Simulation summary

At the r²SCAN level, Co$_2$RhAl$_8$ (#71) shows a first-neighbor distance r(Co–Al) of 2.46 angstrom, a nearest-neighbour spacing d(Al–Al) of 2.57 angstrom and a first-neighbor distance r(Rh–Al) of 2.61 angstrom.
At the r²SCAN level, TaMoPt$_2$ (#25) shows a first-neighbor distance r(Mo–Pt) of 2.76 angstrom, a nearest-neighbour spacing d(Pt–Pt) of 2.76 angstrom and a nearest-neighbour spacing d(Ta–Ta) of 2.76 angstrom.
At the r²SCAN level, Na$_2$MgThS$_4$ (#10) shows a first-neighbor distance r(Mg–S) of 2.70 angstrom, a first-neighbor distance r(Th–S) of 2.74 angstrom and a first-neighbor distance r(Na–S) of 2.87 angstrom.
At the r2SCAN+U level, Sr$_6$Mn$_5$O$_{15}$ (#155) shows a first-neighbor distance r(Mn–O) of 1.83 angstrom and a first-neighbor distance r(Sr–O) of 2.46 angstrom.
According to r2SCAN+rVV10, Cs$_2$GeH$_4$ (#11) has a first-neighbor distance r(Ge–H) of 1.59 angstrom and a first-neighbor distance r(Cs–H) of 2.81 angstrom.
At the r2SCAN+U+rVV10 level, RbCr$_2$F$_{12}$ (#1) shows a first-neighbor distance r(Cr–F) of 1.71 angstrom and a first-neighbor distance r(Rb–F) of 2.87 angstrom.
At the r²SCAN level, La$_2$Al$_3$Ge$_4$ (#64) shows a first-neighbor distance r(Al–Ge) of 2.52 angstrom and a first-neighbor distance r(La–Ge) of 3.12 angstrom.
At the r2SCAN+rVV10 level, BaPtSb (I41md) shows a first-neighbor distance r(Pt–Sb) of 2.65 angstrom and a first-neighbor distance r(Ba–Pt) of 3.49 angstrom.
According to r²SCAN, Na$_4$PbPd$_3$O$_8$ (#12) has a first-neighbor distance r(Pd–O) of 2.03 angstrom, a first-neighbor distance r(Pb–O) of 2.15 angstrom and a first-neighbor distance r(Na–O) of 2.27 angstrom.
At the r2SCAN+rVV10 level, Ag$_2$CdBr$_2$Cl$_2$ (#31) shows a first-neighbor distance r(Cd–Cl) of 2.50 angstrom, a first-neighbor distance r(Ag–Cl) of 2.53 angstrom and a first-neighbor distance r(Cd–Br) of 2.57 angstrom.
At the r²SCAN level, MgHfCuIn (P4mm) shows a first-neighbor distance r(Mg–Cu) of 2.73 angstrom, a first-neighbor distance r(Hf–Cu) of 2.76 angstrom and a nearest-neighbour spacing d(In–In) of 3.12 angstrom.
According to r²SCAN, BaLa2Ag (P4mm) has a first-neighbor distance r(La–Ag) of 3.22 angstrom, a first-neighbor distance r(Ba–Ag) of 3.58 angstrom and a nearest-neighbour spacing d(La–La) of 3.71 angstrom.
According to r²SCAN, Ti3Fe2Pd2As4 (Pm) has a first-neighbor distance r(Fe–As) of 2.41 angstrom, a first-neighbor distance r(Pd–As) of 2.44 angstrom and a first-neighbor distance r(Ti–As) of 2.49 angstrom.
According to r²SCAN, NbV$_2$Ge$_6$ (#21) has a nearest-neighbour spacing d(Ge–Ge) of 2.58 angstrom, a first-neighbor distance r(V–Ge) of 2.59 angstrom and a first-neighbor distance r(Nb–Ge) of 2.67 angstrom.
According to r2SCAN+rVV10, C$_{12}$H$_8$Cl$_2$N$_2$ (#14) has a first-neighbor distance r(C–H) of 1.08 angstrom, a nearest-neighbour spacing d(N–N) of 1.26 angstrom, a nearest-neighbour spacing d(C–C) of 1.38 angstrom and a first-neighbor distance r(C–Cl) of 1.73 angstrom.
At the r2SCAN+rVV10 level, C24H12F8I2N6O2 (P-1) shows a first-neighbor distance r(H–O) of 0.99 angstrom, a first-neighbor distance r(C–H) of 1.08 angstrom, a nearest-neighbour spacing d(N–N) of 1.26 angstrom, a first-neighbor distance r(C–N) of 1.28 angstrom, a first-neighbor distance r(C–F) of 1.33 angstrom and a nearest-neighbour spacing d(C–C) of 1.38 angstrom.
According to r²SCAN, BaPdCu$_2$ (#160) has a nearest-neighbour spacing d(Cu–Cu) of 2.52 angstrom, a first-neighbor distance r(Pd–Cu) of 2.54 angstrom and a first-neighbor distance r(Ba–Cu) of 3.03 angstrom.
At the r2SCAN+rVV10 level, Cs$_2$LiTlCl$_6$ (#225) shows a first-neighbor distance r(Li–Cl) of 2.57 angstrom, a first-neighbor distance r(Tl–Cl) of 2.59 angstrom and a first-neighbor distance r(Cs–Cl) of 3.65 angstrom.
According to r²SCAN, Ba$_6$RhPtAg (#163) has a first-neighbor distance r(Ba–Rh) of 3.06 angstrom, a first-neighbor distance r(Ba–Pt) of 3.13 angstrom and a first-neighbor distance r(Ba–Ag) of 3.45 angstrom.
According to r²SCAN, LaCo$_2$Si (#63) has a first-neighbor distance r(Co–Si) of 2.29 angstrom, a nearest-neighbour spacing d(Co–Co) of 2.30 angstrom and a first-neighbor distance r(La–Co) of 3.08 angstrom.
According to r2SCAN+U, LaCe2UO8 (Pmmm) has a first-neighbor distance r(U–O) of 2.19 angstrom, a first-neighbor distance r(Ce–O) of 2.30 angstrom and a first-neighbor distance r(La–O) of 2.46 angstrom.
According to r2SCAN+rVV10, Sr$_5$Sb$_3$Br (#193) has a first-neighbor distance r(Sr–Br) of 3.14 angstrom and a first-neighbor distance r(Sr–Sb) of 3.32 angstrom.
At the r²SCAN level, K$_4$BiSc$_3$O$_8$ (#166) shows a first-neighbor distance r(Sc–O) of 2.16 angstrom, a first-neighbor distance r(Bi–O) of 2.35 angstrom and a first-neighbor distance r(K–O) of 2.63 angstrom.
At the r2SCAN+rVV10 level, C$_6$H$_{10}$HgO$_2$ (#14) shows a first-neighbor distance r(H–C) of 1.09 angstrom, a first-neighbor distance r(C–O) of 1.23 angstrom and a first-neighbor distance r(Hg–C) of 2.14 angstrom.
According to r2SCAN+rVV10, C9H25NOPbSi2 (P-1) has a first-neighbor distance r(H–C) of 1.09 angstrom, a first-neighbor distance r(C–O) of 1.43 angstrom, a first-neighbor distance r(N–Si) of 1.72 angstrom and a first-neighbor distance r(N–Pb) of 2.25 angstrom.
According to r²SCAN, BaCaZnIn (F-43m) has a first-neighbor distance r(Ba–In) of 3.46 angstrom, a first-neighbor distance r(Ba–Zn) of 3.46 angstrom and a first-neighbor distance r(Ca–Zn) of 3.46 angstrom.
According to r²SCAN, Co$_2$WAl (#123) has a first-neighbor distance r(Co–Al) of 2.47 angstrom and a first-neighbor distance r(Co–W) of 2.61 angstrom.
According to r2SCAN+rVV10, SrRhGe (#129) has a first-neighbor distance r(Rh–Ge) of 2.46 angstrom and a first-neighbor distance r(Sr–Ge) of 3.21 angstrom.
According to r²SCAN, SrNiP (#194) has a first-neighbor distance r(Ni–P) of 2.25 angstrom and a first-neighbor distance r(Sr–Ni) of 3.19 angstrom.
According to r2SCAN+U, KFe$_3$(HPO$_4$)$_2$(H$_2$PO$_4$)F$_2$ (#15) has a first-neighbor distance r(H–O) of 0.99 angstrom, a first-neighbor distance r(P–O) of 1.50 angstrom, a first-neighbor distance r(H–F) of 1.71 angstrom, a first-neighbor distance r(Fe–O) of 2.00 angstrom and a first-neighbor distance r(K–O) of 2.86 angstrom.
According to r²SCAN, Ca$_2$NiGa$_7$ (#115) has a nearest-neighbour spacing d(Ga–Ga) of 2.48 angstrom, a first-neighbor distance r(Ni–Ga) of 2.48 angstrom and a first-neighbor distance r(Ca–Ga) of 3.18 angstrom.
According to r²SCAN, Sr2NiPd4Sb3 (P-4m2) has a first-neighbor distance r(Ni–Pd) of 2.60 angstrom, a first-neighbor distance r(Pd–Sb) of 2.60 angstrom and a first-neighbor distance r(Sr–Ni) of 3.45 angstrom.